1. α-cristobalite SiO2(101) with 4.9 single silanols per nm², band of the Si-O stretch of OH bonded to Si (mixed with the bend of OH bonded to Si; motion of the slab's own bonds; 5 modes per cell) at the reacting site before the step O-H* + Ru(EtCp)(dmpd) → O-Ru(dmpd)* + EtCpH (dmpd = 2,4-dimethylpentadienyl), 1.6 nm² cell: r²SCAN+rVV10 (remark: such values missed their lab check in r2SCAN+rVV10) harmonic wavenumber (intensity-weighted mean) 915 cm-1, harmonic wavenumber with D in place of H 873 cm-1
2. rutile SnO2, Os_Sn center, charge +1, spin 3/2, about D2h symmetry, nucleus: Sn with 6 O at 2.05 to 2.11 Å, 3.21 Å from the atom with the most spin, mean of 2 alike: PBEsol on HSE06 geometries net spin on the atom (in its Voronoi cell) 0.021 electrons
3. Ge-I, In_Ge–F_i center, at the measured lattice, charge 0, C1 but nearly Cs symmetry, local vibrational mode: the 2nd highest of 2: r²SCAN (remark: the cell may be too small) harmonic wavenumber 308 cm-1, harmonic wavenumber (64-site cell, one k-point) 310 cm-1
4. 3R-MoS2, Li_Mo center, μi = μi(pure element) for every species: r²SCAN+rVV10 with HSE06 band edges (remark: not checked against measurements) formation energy with Fermi level in mid gap 4.15 eV, most stable charge with Fermi level in mid gap -1 e
5. tetragonal (P42/nmc) Hf0.5Zr0.5O2, clamped to the polar phase's (101) plane at -2% biaxial strain, in its own lowest orientation, one quasi-random Hf16Zr16O64 cell: HSE06 on r²SCAN+rVV10 geometries (remark: the same calculation in r2SCAN+rVV10 missed its lab check) energy relative to the polar Pca21 film 50.5 meV per formula unit
6. wurtzite GaN (P63mc), P on N's site next to S on N's site, charge +1, C1 symmetry, local vibrational mode: the 3rd highest of 3, mainly a stretch of Ga-P, in a phonon gap: r²SCAN share of the mode's kinetic energy (on the defect's P) 0.70, share of the mode's kinetic energy (on a Ga 2.20 Å from the defect's P) 0.15, share of the mode's kinetic energy (on a Ga 2.18 Å from the defect's P) 0.06, share of the mode's kinetic energy (on a nearby S) 0.05, angle of the motion from the c axis (for the defect's P) 78 degrees
7. HfZrO4 (Pc), W on Hf's site next to Y on Zr's site, polar orthorhombic phase, Hf and Zr in alternate (001) planes, charge -1, spin 1, about C1 symmetry: r²SCAN on HSE06 geometries net spin on all the Hf atoms 0.03 electrons, net spin on all the O atoms 0.43 electrons, net spin on all the W atoms 1.46 electrons, net spin on all the Y atoms 0.00 electrons, net spin on all the Zr atoms 0.07 electrons
8. sphalerite-structure Al0.67Sc0.33N:(Zn,Hf) with 8.33 at.% Zn and 8.33 at.% Hf relative to all cations, fully relaxed, single Al24Sc16Hf4Zn4N48 SQS: DFT-LDA (remark: not checked against measurements) energy relative to the wurtzite phase 121.7 meV per formula unit
9. amorphous GaZnO_x (Ga/Zn = 1/2), Zn atom (bonded to 4 O; 3.61 Å from the defect) at an O vacancy (charge 0; the missing O was bonded to 2 Ga and 1 Zn; nearest metals Zn at 1.5 Å, Ga at 1.9 Å, Ga at 2.4 Å, Ga at 2.9 Å and Zn at 3.2 Å): HSE06 on r²SCAN geometries (remark: such values missed their lab check; a learned potential made the glass; includes a lasting rearrangement of the glass) quadrupole coupling C_Q of ⁶⁷Zn 23.0 MHz
10. the reaction RuO(OH)* → RuO* + OH* on Al/Ru-terminated RuAl(110): harmonic transition-state theory on r²SCAN+rVV10//rev-vdW-DF2 (remark: the same calculation in rev-vdW-DF2 missed its lab check on barriers; the slab's lower magnetic state isn't used) log10 of the forward rate constant in s⁻¹ (200 °C) 7.2, log10 of the forward rate constant in s⁻¹ (300 °C) 8.2, log10 of the forward rate constant in s⁻¹ (400 °C) 8.9, log10 of the backward rate constant in s⁻¹ (300 °C, per site at unit coverages) 9.5
11. amorphous InGaZnO_x (In/Ga/Zn molar ratio 2/3/1), O atom (bonded to 2 In and 1 Ga; 3.38 Å from the defect) at an O vacancy (charge +2; the missing O was bonded to 1 In, 1 Ga and 1 Zn; nearest metals Zn at 2.3 Å, In at 2.4 Å, Ga at 2.6 Å, In at 3.0 Å and In at 3.2 Å): r²SCAN (remark: not checked against measurements; a learned potential made the glass; includes a lasting rearrangement of the glass; without the cell's charged background, about 0.2 eV higher per unit of positive charge; with the core hole its sign may differ) initial-state O 1s binding-energy shift (relative to its element's mean in the defect-free film) 0.02 eV, initial-state O 1s binding-energy shift (relative to the same atom without the defect) -0.02 eV
12. amorphous InGaZnO_x (In/Ga/Zn molar ratio 4/1/1), Ga atom (bonded to 5 O at 1.83 to 2.15 Å), no defects, quench #6: r²SCAN (remark: such values missed their lab check; a learned potential made the glass) quadrupole coupling C_Q of ⁷¹Ga -7.4 MHz, field-gradient asymmetry η 0.57
13. ZrSi2 (Cmcm), S_i center, another low-energy site, S kicks out an Si and takes its site, S next to 3 Si and 4 Zr, host Si displaced off lattice sites, 0.42 Å from the nearest ideal Si site: PBEsol on rescaled r²SCAN geometries (remark: not checked against measurements) relative energy (above r2SCAN's most stable site, which has S next to 3 Si and 4 Zr, host Si displaced off the lattice sites; without zero-point energy) 0.09 eV
14. non-crystalline Ga2O3, Ga atom (bonded to 5 O; 2.38 Å from the defect) at interstitial H (charge -1; as a hydroxyl; nearest metals Ga at 2.4 Å, Ga at 2.4 Å, Ga at 2.5 Å, Ga at 3.0 Å and Ga at 3.2 Å): LAK on r²SCAN geometries (remark: such values missed their lab check; a learned potential made the glass; metals trap two of the electrons) quadrupole coupling C_Q of ⁷¹Ga -8.5 MHz
15. amorphous InGaZnO_x (In/Ga/Zn molar ratio 1/2/1), O atom (bonded to 1 In, 2 Ga and 1 Zn; 3.60 Å from the defect) at an O vacancy (charge 0; the missing O was bonded to 1 In and 2 Zn; nearest metals Zn at 1.6 Å, In at 1.6 Å, Zn at 1.9 Å, Ga at 3.4 Å and Ga at 3.6 Å): r²SCAN (remark: such values missed their lab check; a learned potential made the glass; the sign means little, as η is near 1) quadrupole coupling C_Q of ¹⁷O -2.56 MHz, field-gradient asymmetry η 0.91
16. single Ga adatom on clean TiN(100): r²SCAN+rVV10 distance to the nearest N atom (at the easiest hop's saddle) 2.46 Å, height above the clean surface's outermost atom (at the easiest hop's saddle) 1.97 Å, Bader charge (at the easiest hop's saddle) 0.00 e, magnitude of its Hirshfeld spin moment (at the easiest hop's saddle) 0.00 μB